Simulation summary

[DFT-r2SCAN] B5CN4 in Immm: theoretical density = 2.11 g/cm³, ΔE vs. competing phases = 129 meV per atom, atomisation energy per atom = 6.76 eV/atom, total density of states (TDOS) at E_F = 0.05 per eV per atom
[r2SCAN+D4] 2H beta-GaSe: theoretical density = 5.01 g/cm³, ΔE vs. competing phases = -91 meV per atom; vs experimental value: density = 5.03 g/cm³ (hexagonal)
[DFT-r2SCAN] FePrO4 in P2/c: theoretical density = 5.88 g/cm³
[DFT-r2SCAN] Al2Ca2O5 in P-3m1: theoretical density = 3.35 g/cm³, atomisation energy per atom = 5.99 eV/atom; vs experimental value: Al2Ca2O5 (Ima2): density = 3.481 g/cm³ (X-ray density)